DFT results

formula	symmetry	case	functional	remark	result
Ti3SiC2	P63/mmc	Al migration by the vacancy mechanism, on Si's site, paired with a vacancy of Si	r²SCAN	not checked against measurements	solute–vacancy binding energy (positive = attractive) -0.02 eV
OH- and NH-terminated β-Si₃N₄(0001) (6.0 OH/nm², 6.0 NH/nm²)	-	reaction O-H* + Ru(tmm)(CO)3 → O-Ru(CO)3(tmm·H)* (Ru(tmm)(CO)3 = tricarbonyl(trimethylenemethane)ruthenium) at a full inhibitor layer of bis(dimethylamino)dimethylsilane (bound by SiMe2(NMe2)2 + H* → SiC4H12N* + C2H7N; 2.0 per nm²), less one molecule per cell,, simulation cell cross-section 1.50 nm²	r2SCAN+rVV10	not checked against measurements; the slab has a lower form	apparent activation energy relative to the separated reactants 0.74 eV; activation barrier relative to the adsorbed state 1.43 eV; shift of the transition-state energy by the inhibitor, inhibited less uninhibited surface, each at its best site -0.10 eV; reaction energy to the adsorbed products, relative to the separated reactants -0.51 eV
vacancy of S in free-standing monolayer WSSe (Janus 2H)	-	-	r2SCAN+rVV10	such values missed their lab check	(0/1-) charge transition level above the VBM 1.75 eV; (0/1-) charge transition level below the CBM 0.10 eV; vacuum-referenced (0/-1) charge transition level -3.91 eV
H-covered Si(100)-p(2×1) with all dimers doubly occupied (one H per dimer Si)	-	C atom (in C10H14IrO4; bonded to 3 H and C; one of 4 alike) of the adsorbed product of the step Si-H* + Ir(acac)3 → Si-Ir(acac)2* + Hacac, at a coverage of 0.85/nm²	HSE06 ΔSCF on r2SCAN+rVV10 geometries	its lab check passed, but had no case like this; the product may have lower forms	C 1s XPS peak position on a binding-energy scale zeroed at the adsorbate-free surface's vacuum level and calibrated with one measured line 290.14 eV
C	Fd-3m	Hf on C's site, net spin 0 μB at charge 0 and 1 μB at charge -1	HSE06	such energies were too low in their lab check	vertical photoionisation energy for electron release from charge state -1 0.33 eV; vertical photoluminescence energy for hole capture at charge -1 4.97 eV
monoclinic O₂Zr	-	Zr-site Ag (Ag_Zr), charge state -1	r²SCAN	such values missed their lab check	mean initial-state O 1s binding energy shift from the pristine crystal for 2 atoms at 2.0 Å from the defect centre, 3rd highest in value of 3 inequivalent sets there 0.39 eV; oxygen 1s initial-state chemical shift in binding energy, referenced to the perfect lattice, for the atom with the 2nd highest value among 3 distinct kinds lying 2.0 Å from the centre of the defect 0.49 eV; initial-state O 1s BE shift vs. pristine bulk (one atom at 2.0 Å from the defect center, highest-valued of 3 distinct environments there) 0.61 eV; initial-state O 1s BE shift vs. pristine bulk (one atom at 2.9 Å from the defect center, lower-valued of 2 distinct environments there) -0.70 eV; initial-state ΔE_B(O 1s) w.r.t. perfect crystal (one atom at r = 2.9 Å from defect center, higher-valued of 2 site types at this r) -0.63 eV; initial-state ΔBE(O 1s) vs. defect-free crystal (single atom at r = 3.0 Å from defect center) -0.83 eV
amorphous InGaZnO₄ with a low mass density of 4.75 g cm⁻³	-	In atom (with a share of the trapped electrons; neighbours O at 2.15 and 2.28 Å; nearest metal In at 3.42 Å; 3.87 Å from the defect) at an O vacancy holding one H (charge -1; as H on metal; the missing O was bonded to 1 Ga and 2 Zn; nearest metals Ga at 1.8 Å, Zn at 2.3 Å, Zn at 2.7 Å, In at 3.1 Å and Ga at 3.8 Å)	r2SCAN ΔSCF	not checked against measurements; a learned potential made the glass; metals trap two of the electrons, and in HSE06 such forms are almost never as stable as charge +1; without the cell's charged background, about 0.2 eV higher per unit of positive charge	ΔBE(In 3d) relative to the In mean in the defect-free film -0.33 eV
silyl-transfer reaction AlH(CH₃)₂ + SiH₄ → AlH(SiH₃)(CH₃) + CH₄ in the gas phase	-	-	ωB97M-V//ωB97X-D3(BJ)	-	Eckart transmission coefficient for the highest-energy transition state at 100 °C 4.9; Eckart transmission coefficient for the highest-energy transition state at 200 °C 2.4; Eckart transmission coefficient for the highest-energy transition state at 300 °C 1.8; Eckart transmission coefficient for the highest-energy transition state at 400 °C 1.5
the aqueous cleavage of the Si-N bond of Si(NHSiH3)2(OH)-NHSiH3 (a cluster model of silicon nitride) by H3PO4	-	3 further explicit waters, etchant at 1 mol/L, associative path	ωB97M-V/C-PCM//B3LYP-D4	this method missed its lab check; the vibrations don't confirm a saddle; ωB97M-V's Si-N barriers are far below those from measured etch rates	Gibbs energy of activation at 25 °C taken as the largest increase from the reactants or any preceding minimum 47.1 kJ mol⁻¹; common logarithm of the transition-state theory (TST) rate per bond per second in 1 molar etchant at 25 °C 4.5
adsorbed layer of atomic chlorine on NiSi(010) (Ni/Si-terminated, cell axes b < a < c)	-	cell cross-section 1.16 nm^2	optB88-vdW//rev-vdW-DF2	not checked against measurements; at best metastable in rev-vdW-DF2	E_f per adsorbate at 13.9 nm⁻² (average, referenced to Cl₂(g)) -1.09 eV
C-covered Co(0001) surface (atomic C adlayer)	-	cell cross-section 0.85 nm^2	r2SCAN+rVV10//rev-vdW-DF2	not checked against measurements; lies above a mixture of thinner and denser layers in rev-vdW-DF2; its magnetic state may differ from rev-vdW-DF2's	adlayer formation energy per adsorbate at 4.7/nm², with gaseous CH₄ and H₂ as reference states 2.53 eV
a-TiO₂ slab with 4.1 surface OH per nm²	-	reaction O-[C3H9Si]* + Ru(EtCp)2 → O-Ru(EtCp)* + [C3H9Si]EtCp (Ru(EtCp)2 = bis(ethylcyclopentadienyl)ruthenium) at a full inhibitor layer of (dimethylamino)trimethylsilane (bound by SiMe3(NMe2) + H* → SiC3H9* + C2H7N; 3.4 per nm²), simulation cell cross-section 1.46 nm²	rev-vdW-DF2//r2SCAN+rVV10	not checked against measurements; a higher saddle may lie on the way; one patch of a glass that a learned potential made	apparent activation energy relative to the separated reactants 3.44 eV; activation barrier relative to the adsorbed state 4.10 eV
gas-phase reaction Sn(tBu)(NMe2)3 + H2O → Sn(NMe2)3(OH) + isobutane	-	-	transition-state theory on PBE0-D3(BJ)	not checked against measurements; the barrier from the reactants' complex may be much higher	log10 of the pseudo-first-order rate constant in s⁻¹ at 100 Pa of co-reactant and 200 °C -14.3; log10 of the pseudo-first-order rate constant in s⁻¹ at 100 Pa of co-reactant and 300 °C -11.4; log10 of the pseudo-first-order rate constant in s⁻¹ at 100 Pa of co-reactant and 400 °C -9.3
TiN(111) with a complete O monolayer at the would-be N positions and 1/3 ML of H bound to O	-	C atom (bonded to 2 C and O) of intact adsorbed hexafluoroacetylacetone (enol), at a coverage of 1.08/nm²	r2SCAN ΔSCF on r2SCAN+rVV10 geometries	not checked against measurements; an idealized termination; a bond of the surface opens	core-level C 1s binding-energy shift (relative to C bonded to O and 2 C in gaseous Hhfac, 1.31, 1.36 and 1.52 Å from its heavy neighbours, after adding the adsorbate-free surface's work function) -4.72 eV; initial-state part of the C 1s shift (relative to C bonded to O and 2 C in gaseous Hhfac, 1.31, 1.36 and 1.52 Å from its heavy neighbours, after adding the adsorbate-free surface's work function) -2.48 eV; final-state (screening) part of the C 1s shift (relative to C bonded to O and 2 C in gaseous Hhfac, 1.31, 1.36 and 1.52 Å from its heavy neighbours, after adding the adsorbate-free surface's work function) -2.24 eV
wurtzite GaN	-	vacancy–As complex (V_N–As_N), charge -1, atom: Ga with 2 N at 1.99 Å, 1 As at 2.33 Å and 1 Ga at 2.46 Å, 1.7 Å from the defect	r²SCAN	-	Ga Bader charge q (ground state) 0.88 e; change in Ga Bader charge relative to the perfect crystal -0.73 e
bare Ru(0001)	-	tetrakis(ethylmethylamido)hafnium adsorbed on a full inhibitor layer of trimethoxy(propyl)silane (bound by Si(nPr)(OMe)3 → SiC6H15O3* + ½ H2; 1.9 per nm²), less one molecule per cell,, 1.57 nm² cell	optB88-vdW//r2SCAN+rVV10	not checked against measurements; the inhibitors move aside, over an unknown barrier	E_ads of the molecule (negative = bound) -1.80 eV
HfP2	Pnma	r2SCAN structure, axes b < a < c	LAK	-	resistivity–mean free path product for transport along a, constant-λ approximation 44.4 ×10⁻¹⁶ Ω m²; ρλ along the b axis at constant λ 60.3 ×10⁻¹⁶ Ω m²; resistivity–mean free path product for transport along c, constant-λ approximation 108 ×10⁻¹⁶ Ω m²; ρλ (constant λ, from direction-averaged σ) 62.1 ×10⁻¹⁶ Ω m²
gas-phase dissociative ionization e⁻ + GeMe2(SiH3) → GeMe(SiH3) + CH3⁺ + 2 e⁻	-	-	PBE0-D3(BJ)//ωB97X-D3(BJ)	not checked against measurements	thermochemical reaction threshold ΔE(0 K) 12.30 eV
HfO₂:Y,Nb (6.25 and 6.25 cat%, respectively) in the monoclinic P21/c phase	-	0% biaxial strain relative to the polar phase's (001) plane, lowest-energy orientation for this phase, one Hf₂₈Y₂Nb₂O₆₄ SQS cell	r²SCAN	not checked against measurements	theoretical E_g (counting any defect levels) 3.53 eV
surface-hydroxylated m-HfO₂(-111) (2.3 OH_t and 2.3 OH_br per nm²)	-	surface Hf atom (bonded to 6 O, and to Cl of the adsorbate; 1.9 Å below the adsorbate-free surface's top heavy atom; one of 2 alike) beside the adsorbed product of the step O-H* + Si2Cl6 → O-Si(SiCl3)Cl2* + HCl (SiCl3 = trichlorosilyl), at a coverage of 0.76/nm²	HSE06 ΔSCF on r2SCAN+rVV10 geometries	its lab check passed, but had no case like this; the product may have lower forms; less sure, as electrons probably drifted into a level that the hole pulls down; less sure for a transition metal in a compound	XPS chemical shift of Hf 4f7/2 from the substrate component 0.20 eV
dehydrated amorphous SiO₂ surface exposing strained silicon atoms and bearing 1.4 free OH groups per square nanometer	-	Cl atom (in Cl4MoO; bonded to Mo; accepting an H bond from O; one of 4 alike) of reacted MoOCl4 (inserted into a surface Si-O bond), at a coverage of 0.69/nm²	r2SCAN ΔSCF on r2SCAN+rVV10 geometries	its lab check passed, but had no case like this; one small patch, and a learned potential made the glass; the surface is metastable, as it has a lower form; other products may be lower	Cl 2p3/2 XPS peak position on a binding-energy scale zeroed at the adsorbate-free surface's vacuum level and calibrated with one measured line 204.58 eV
amorphous multicomponent oxide with In, Ga and Zn cations in a mole ratio of 1:1:2	-	O atom (bonded to 2 In, 1 Ga and 1 Zn; 3.53 Å from the defect) at an O vacancy holding one H (charge -1; as H on metal; the missing O was bonded to 2 In and 2 Zn; nearest metals In at 1.7 Å, Zn at 1.9 Å, Zn at 2.0 Å, Zn at 2.6 Å and Zn at 3.3 Å)	r²SCAN	such values missed their lab check; a learned potential made the glass; it may ionize in a larger cell; metals trap two of the electrons, and in HSE06 such forms are almost never as stable as charge +1; includes a lasting rearrangement of the glass	C_Q(¹⁷O) -3.82 MHz; electric-field-gradient (EFG) asymmetry η 0.64
aqueous complex-formation reaction Cu(H₂O)₄⁺ + C₆H₁₂NO₄⁻ = Cu(C₆H₁₂NO₄)(H₂O)⁰ + 3 H₂O	-	ligand, in any protonation state: bicinate	r2SCAN-D4/SMD//B3LYP-D4 with no outer waters	the same calculation in ωB97M-V/SMD missed its lab check; the method's mean absolute error on like measurements is 8.8 log units	log₁₀ K_bind (25 °C) 12.0
adlayer of acac on Si-terminated CoSi2(111)	-	1.12 nm² cell, acac: acetylacetonate	r2SCAN+rVV10//rev-vdW-DF2	not checked against measurements	average formation energy ΔE_form per adsorbed species at 0.9 adsorbates/nm², with gaseous CH₄, H₂O and H₂ as references 4.79 eV; average formation energy ΔE_form per adsorbed species at 1.8 adsorbates/nm², with gaseous CH₄, H₂O and H₂ as references 4.82 eV; average formation energy ΔE_form per adsorbed species at 2.7 adsorbates/nm², with gaseous CH₄, H₂O and H₂ as references 4.94 eV